formula & symmetry & method & lowest optical phonon at the zone centre (negative if imaginary) [cm⁻¹] \\
\hline
tetragonal Pb$_2$SnTiO$_6$ & P4mm, no. 99 & DFT (PBEsol) & 27.32 \\